DFT results

Calculations on a freestanding sheet of TiSnSe4 (strained +1.6% along both in-plane axes) with PW91 (remark: doubtful) yield a mean density of states in a window of roughly ±0.2 eV centred on E_F of 0.254 states/eV per atom. With PBE+D3(BJ), we obtain for purple plague (AuAl2) (uniaxial [001] strain of +1.6%, laterally clamped) a mean density of states in a window of roughly ±0.2 eV centred on E_F of 0.304 states/eV per atom, a mean magnitude of the group velocity on the Fermi surface of 10.87 10⁵ m/s, an E_strained − E_unstrained of 2.007 meV atom⁻¹ and a σ (uniaxial, tension positive) of 2.250 GPa. Calculations on VCr2N3 (P-6m2) with LDA yield a mean density of states in a window of roughly ±0.2 eV centred on E_F of 0.619 states/eV per atom. With SCAN, we obtain for tetragonal TaSbS5 (I4mm) a mean density of states in a window of roughly ±0.2 eV centred on E_F of 0.415 states/eV per atom. With WC, we obtain for bcc Mg a mean density of states in a window of roughly ±0.2 eV centred on E_F of 0.430 states/eV per atom. With r²SCAN+D3(BJ), we obtain for HgSnGeO (R3m) a mean density of states in a window of roughly ±0.2 eV centred on E_F of 0.145 states/eV per atom. With PBEsol+SOC, we obtain for a freestanding sheet of WReS3Se a mean density of states in a window of roughly ±0.2 eV centred on E_F of 0.505 states/eV per atom. Calculations on HfFe2 (Fd-3m) (no spin) with r2SCAN yield a mean density of states in a window of roughly ±0.2 eV centred on E_F of 1.534 states/eV per atom. Calculations on FePtNi6 (Pmm2) (+1% biaxial strain in the (001) plane) with LDA yield a mean density of states in a window of roughly ±0.2 eV centred on E_F of 1.289 states/eV per atom, a degree of spin polarisation around E_F of -68.57 % and a highest spin magnetic moment among all atomic sites of 2.873 μB. With SCAN, we obtain for rhombohedral ZrWN2 (R-3m) a mean density of states in a window of roughly ±0.2 eV centred on E_F of 0.450 states/eV per atom and a mean magnitude of the group velocity on the Fermi surface of 6.102 10⁵ m/s. With PBEsol, we obtain for cubic NiIn3 (Pm-3m) a mean density of states in a window of roughly ±0.2 eV centred on E_F of 0.490 states/eV per atom, a mean magnitude of the group velocity on the Fermi surface of 8.614 10⁵ m/s and an energy relative to the Immm phase of 249.3 meV atom⁻¹. Calculations on tetragonal CdSnS2 (P4mm) with rVV10 (remark: doubtful) yield a mean density of states in a window of roughly ±0.2 eV centred on E_F of 0.107 states/eV per atom.